Computed values

Within HSE, cubic ZrRuRhGa (F-43m) (applied [110]–[001] shear of +3.38%) is found to have a calculated band gap of 0.0 eV.